Calculations on N on O's site with added H near the interface of amorphous SiO₂ on amorphous InGaZnO₄ (model 2) (z = 1.5 Å into amorphous InGaZnO₄, with z = 0 at interface 1) with HSE (remark: one site in one model; the passivant doesn't stay bonded at the defect; its depth differs with its charge; this method missed its lab check) yield an isotropic N-14 hyperfine coupling of the atom with the most spin (charge state +3) of 35.2 MHz.